First-principles data

BaMoO2F in P4/mmm, #123
functional: r2SCAN+U
calculated least direct gap: 2.56 eV

Ca2Ge3O8 in C2/m, #12
functional: HSE06
calculated least direct gap: 5.38 eV
calculated band gap with spin-orbit coupling: 5.06 eV

MgGeSe3 in Pm, #6
functional: HSE06
calculated least direct gap: 1.60 eV
calculated band gap with spin-orbit coupling: 1.54 eV

barium indium antimonide (Ba5In4Sb6) in Pmmn, #59
functional: HSE06
calculated least direct gap: 0.75 eV
calculated band gap with spin-orbit coupling: 0.67 eV

scandium hafnium oxide (Sc2HfO5) in C2/m, #12
functional: HSE06
calculated least direct gap: 5.78 eV
calculated band gap with spin-orbit coupling: 5.38 eV

ordered Ga0.2Al0.8P in Cm, #8
functional: HSE06
calculated least direct gap: 2.63 eV
calculated band gap with spin-orbit coupling: 2.49 eV
density: 2.69 g/cm³
energy above competing phases: 7 meV/atom

ordered IrSb2.25As0.75 in R3, #146
functional: HSE06
calculated least direct gap: 0.64 eV

TlSbSe2 in C2/c, #15
functional: HSE06
calculated least direct gap: 1.39 eV
calculated band gap with spin-orbit coupling: 0.94 eV
experiment: TlSbSe2 (monoclinic, P21): band gap 0.82 eV (single crystal)

zinc beryllium sulfide (Zn2Be11S12) in C2, #5
functional: HSE06
calculated least direct gap: 2.57 eV

silver gold tantalum sulfide (Ag2AuTaS4) in Pmn2_1, #31
functional: HSE06
calculated least direct gap: 1.83 eV

defect chalcopyrite HgAl2S4
functional: HSE06
calculated least direct gap: 3.25 eV
calculated band gap with spin-orbit coupling: 3.15 eV
density: 3.98 g/cm³
energy above competing phases: -33 meV/atom
experiment: density 4.11 g/cm³ (tetragonal, chalcopyrite type, X-ray density)

ordered Hf0.5Zr0.5Cl4 in C2, #5
functional: HSE06
calculated least direct gap: 4.47 eV
calculated band gap with spin-orbit coupling: 4.46 eV

Na3Cu3SeS2 in Cmcm, #63
functional: HSE06
calculated least direct gap: 1.48 eV
calculated band gap with spin-orbit coupling: 1.47 eV

Pb3BiAuSeS4 in Cm
functional: HSE06
calculated least direct gap: 1.23 eV

orthorhombic sodium tantalate in Pnma, #62
functional: HSE06
calculated least direct gap: 4.21 eV
experiment: band gap 4.0 eV (perovskite, approximate)

lithium palladium oxide (Li2PdO2) in Immm, #71
functional: PBEsol
calculated least direct gap: 1.77 eV

MnSnSiO6 in P312, #149
functional: r2SCAN+U
calculated least direct gap: 2.63 eV
calculated band gap with spin-orbit coupling: 2.60 eV

barium aluminum tantalate (Ba2AlTaO6) in Fm-3m, #225
functional: HSE06
calculated least direct gap: 5.23 eV
calculated band gap with spin-orbit coupling: 5.14 eV
density: 7.62 g/cm³
energy above competing phases: 18 meV/atom

ordered Cs0.875Li0.125Pb in C2/c, #15
functional: HSE06
calculated least direct gap: 0.75 eV
calculated band gap with spin-orbit coupling: 0.77 eV

PbTa2O6 in Pnma
functional: HSE06
calculated least direct gap: 3.97 eV

Be2GeO4 in R-3
functional: HSE06
calculated least direct gap: 6.15 eV

copper magnesium telluride (Cu2MgTe2) in P-3m1, #164
functional: HSE06+D3
calculated least direct gap: 1.99 eV
density: 6.55 g/cm³

barium aluminum tungsten oxide (Ba4Al6WO16) in I-4m2, #119
functional: HSE06
calculated least direct gap: 5.57 eV
calculated band gap with spin-orbit coupling: 5.57 eV

Sr3PbSe2S2 in P4/mmm
functional: HSE06
calculated least direct gap: 1.76 eV